amorphous InGaZnO4, H atom (of a hydroxyl; nearest O at 0.975 and 2.10 Å; its O has In at 2.15 Å (which has 6 O), Zn at 2.25 Å (5 O), In at 2.31 Å (6 O)) at interstitial H (charge -1; as a hydroxyl; nearest metals Ga at 2.7 Å, In at 2.8 Å, In at 2.8 Å, Zn at 2.9 Å and In at 2.9 Å) | r2SCAN (remark: such values missed their lab check, which had only other elements; a learned potential made the glass; it may ionize in a larger cell; metals trap two of the electrons, and in HSE06 such forms are almost never as stable as charge +1) | quadrupolar coupling C_Q(²H) 0.265 MHz | EFG asymmetry parameter η 0.02